Calculated properties

With r²SCAN+rVV10, we obtain for titanium molybdenum carbide (TiMoC) (P3m1, no. 156) a N(E) within ~0.2 eV of E_F of 0.469 states/eV per atom and a mean Fermi speed of 2.088 10⁵ m/s.